Calculated properties

r²SCAN+rVV10 run on indium monoantimonide-IV (Cmcm, orthorhombic), at 300 K (remark: metallic, and in good metals electrons carry most of the heat; the lattice part leaves out scattering by electrons, so may be too high) finished: electronic part of the thermal conductivity (WF law, r2SCAN, 300 K) = 26 W/(m·K), κL along a in a single 100 nm grain = 2.7 W/(m·K), phonon thermal conductivity in the b direction inside one 100 nm grain = 1.4 W/(m·K), intragranular κ_lat along the c axis (grain size 100 nm) = 0.34 W/(m·K)
DFT-r2SCAN run on ordered Sn0.75Ge0.25 (P-4m2, tetragonal), at 300 K (remark: metallic, and in good metals electrons carry most of the heat; the lattice part leaves out scattering by electrons, so may be too high) finished: electron thermal conductivity at 300 K via the Wiedemann–Franz relation (PBEsol including spin–orbit interaction) = 32 W/(m·K), phonon thermal conductivity = 18 W/(m·K), lattice thermal conductivity without isotope scattering = 19 W/(m·K), lattice thermal conductivity at a crystallite size of 100 nm = 6.7 W/(m·K), lattice thermal diffusivity = 15 mm²/s, constant-volume heat capacity = 1.24 MJ/(m³ K), heat-capacity-weighted relative anharmonic linewidth (% of phonon frequency) = 0.64
DFT-r2SCAN run on MoAl12 (Im-3), at 300 K (remark: metallic, and in good metals electrons carry most of the heat; the lattice part leaves out scattering by electrons, so may be too high) finished: electronic thermal conductivity from the Wiedemann–Franz law at 300 K = 33 W/(m·K), phonon thermal conductivity = 5.4 W/(m·K), lattice thermal conductivity without isotope scattering = 5.4 W/(m·K), lattice thermal conductivity at a crystallite size of 100 nm = 4.1 W/(m·K), lattice thermal diffusivity = 2.4 mm²/s, constant-volume heat capacity = 2.25 MJ/(m³ K), heat-capacity-weighted relative anharmonic linewidth (% of phonon frequency) = 1.4
DFT-r2SCAN run on SrNbO3 (Pnma), at 300 K (remark: metallic, and in good metals electrons carry most of the heat; the lattice part leaves out scattering by electrons, so may be too high) finished: electronic thermal conductivity from the Wiedemann–Franz law at 300 K = 67 W/(m·K), lattice thermal conductivity along the a axis = 4.8 W/(m·K), κL along b = 4.6 W/(m·K), c-axis lattice thermal conductivity = 4.6 W/(m·K)
DFT-r2SCAN run on CuAl2-type iron digermanide, at 300 K (remark: metallic, and in good metals electrons carry most of the heat; the lattice part leaves out scattering by electrons, so may be too high) finished: Wiedemann–Franz estimate of the electron thermal conductivity in PBEsol at 300 K = 16 W/(m·K), lattice thermal conductivity along the a axis = 7.8 W/(m·K), κL along b = 7.8 W/(m·K), c-axis lattice thermal conductivity = 8.9 W/(m·K)
DFT-r2SCAN run on CoIn3 (P42/mnm, tetragonal), at 300 K (remark: metallic, and in good metals electrons carry most of the heat; the lattice part leaves out scattering by electrons, so may be too high) finished: electronic thermal conductivity from the Wiedemann–Franz law at 300 K = 17 W/(m·K), lattice thermal conductivity along the a axis = 2.0 W/(m·K), κL along b = 2.0 W/(m·K), c-axis lattice thermal conductivity = 1.6 W/(m·K)
DFT-r2SCAN run on Ti5Ge3 (P63/mcm), at 300 K (remark: metallic, and in good metals electrons carry most of the heat; the lattice part leaves out scattering by electrons, so may be too high) finished: electronic thermal conductivity from the Wiedemann–Franz law at 300 K = 13 W/(m·K), lattice thermal conductivity along the a axis = 12 W/(m·K), κL along b = 12 W/(m·K), c-axis lattice thermal conductivity = 20 W/(m·K)
DFT-r2SCAN run on hexagonal close-packed aluminium, at 300 K (remark: metallic, and in good metals electrons carry most of the heat; the lattice part leaves out scattering by electrons, so may be too high) finished: electronic thermal conductivity from the Wiedemann–Franz law at 300 K = 300 W/(m·K), κL along a in a single 100 nm grain = 10 W/(m·K), phonon thermal conductivity in the b direction inside one 100 nm grain = 10 W/(m·K), intragranular κ_lat along the c axis (grain size 100 nm) = 8.5 W/(m·K)
r²SCAN+rVV10 run on niobium triselenide (P21/m, monoclinic), at 300 K (remark: metallic, and in good metals electrons carry most of the heat; the lattice part leaves out scattering by electrons, so may be too high) finished: Wiedemann–Franz estimate of the electron thermal conductivity in PBEsol at 300 K = 2.9 W/(m·K), lattice thermal conductivity along the a axis = 1.2 W/(m·K), κL along b = 8.5 W/(m·K), c-axis lattice thermal conductivity = 2.0 W/(m·K)
DFT-r2SCAN run on hexagonal magnesium diboride, at 300 K (remark: metallic, and in good metals electrons carry most of the heat; the lattice part leaves out scattering by electrons, so may be too high) finished: electronic thermal conductivity from the Wiedemann–Franz law at 300 K = 110 W/(m·K), lattice thermal conductivity along the a axis = 61 W/(m·K), κL along b = 61 W/(m·K), c-axis lattice thermal conductivity = 27 W/(m·K)
DFT-r2SCAN run on MoPt2-type VPt2, at 300 K (remark: metallic, and in good metals electrons carry most of the heat; the lattice part leaves out scattering by electrons, so may be too high) finished: Wiedemann–Franz estimate of the electron thermal conductivity in PBEsol at 300 K = 55 W/(m·K), phonon thermal conductivity = 9.3 W/(m·K), lattice thermal conductivity without isotope scattering = 9.4 W/(m·K), lattice thermal conductivity at a crystallite size of 100 nm = 6.8 W/(m·K), lattice thermal diffusivity = 3.4 mm²/s, constant-volume heat capacity = 2.71 MJ/(m³ K), heat-capacity-weighted relative anharmonic linewidth (% of phonon frequency) = 0.94
DFT-r2SCAN run on hexagonal C40 titanium disilicide, at 300 K (remark: metallic, and in good metals electrons carry most of the heat; the lattice part leaves out scattering by electrons, so may be too high) finished: electronic thermal conductivity from the Wiedemann–Franz law at 300 K = 54 W/(m·K), κL along a in a single 100 nm grain = 13 W/(m·K), phonon thermal conductivity in the b direction inside one 100 nm grain = 13 W/(m·K), intragranular κ_lat along the c axis (grain size 100 nm) = 15 W/(m·K)
DFT-r2SCAN run on Ti6O (P-31c, trigonal), at 300 K (remark: metallic, and in good metals electrons carry most of the heat; the lattice part leaves out scattering by electrons, so may be too high) finished: electronic thermal conductivity from the Wiedemann–Franz law at 300 K = 7.7 W/(m·K), phonon thermal conductivity = 11 W/(m·K), lattice thermal conductivity without isotope scattering = 12 W/(m·K), lattice thermal conductivity at a crystallite size of 100 nm = 8.0 W/(m·K), lattice thermal diffusivity = 4.7 mm²/s, constant-volume heat capacity = 2.37 MJ/(m³ K), heat-capacity-weighted relative anharmonic linewidth (% of phonon frequency) = 0.62; vs measured: Ti6O (phase not stated): thermal conductivity 4.39 W/(m K) (300 to 1100 K)
DFT-r2SCAN run on Hf5Si3 (P63/mcm, hexagonal), at 300 K (remark: metallic, and in good metals electrons carry most of the heat; the lattice part leaves out scattering by electrons, so may be too high) finished: electronic thermal conductivity from the Wiedemann–Franz law at 300 K = 20 W/(m·K), phonon thermal conductivity = 18 W/(m·K), lattice thermal conductivity without isotope scattering = 19 W/(m·K), lattice thermal conductivity at a crystallite size of 100 nm = 8.5 W/(m·K), lattice thermal diffusivity = 8.8 mm²/s, constant-volume heat capacity = 2.07 MJ/(m³ K), heat-capacity-weighted relative anharmonic linewidth (% of phonon frequency) = 0.75
DFT-r2SCAN run on V2B3 (Cmcm, orthorhombic), at 300 K (remark: metallic, and in good metals electrons carry most of the heat; the lattice part leaves out scattering by electrons, so may be too high) finished: electronic thermal conductivity from the Wiedemann–Franz law at 300 K = 56 W/(m·K), lattice thermal conductivity along the a axis = 100 W/(m·K), κL along b = 72 W/(m·K), c-axis lattice thermal conductivity = 120 W/(m·K)
DFT-r2SCAN run on Ta4AlC3 MAX phase, at 300 K (remark: metallic, and in good metals electrons carry most of the heat; the lattice part leaves out scattering by electrons, so may be too high) finished: electronic thermal conductivity from the Wiedemann–Franz law at 300 K = 15 W/(m·K), lattice thermal conductivity along the a axis = 50 W/(m·K), κL along b = 50 W/(m·K), c-axis lattice thermal conductivity = 12 W/(m·K); vs measured: thermal conductivity 19 W/(m K) (300 K, lattice part), thermal conductivity 38 W/(m K) (300 K)